Calculated properties

Compound  Symmetry  Theory  Result
SiGe  Cm  GGA-PBEsol  shortest distance from Si to another atom 2.352 Å
YGa2N3  P-3m1  GGA-PBE  density 6.542 g/cm³; mean distance to the nearest neighbour 2.228 Å; lattice constant a 3.219 Å; lattice constant c 7.645 Å; mean distance from the Ga site to its 6 nearest neighbours 2.211 Å